Al1 Li1 Nb1 Os1 (space group No. 216) by r²SCAN -> λ at the reflectance dip 580 nm, reflectance at the local minimum of the reflection spectrum 47 %